With HSE06 on r²SCAN geometries, we obtain for an O atom (neighbours Zn at 1.95 Å (which has 4 O), In at 2.07 Å (5 O), In at 2.12 Å (6 O); 2.51 Å from the defect) at interstitial H (charge -1; as H on metal; nearest metals Zn at 1.7 Å, Zn at 1.8 Å, In at 2.2 Å, Zn at 2.5 Å and In at 3.2 Å) in amorphous-phase InGaZnO₄ (remark: such values missed their lab check; a learned potential made the glass; usually not the lowest form at this charge) a ¹⁷O quadrupolar coupling constant C_Q of 5.30 MHz and a quadrupolar asymmetry parameter ηQ of 0.56.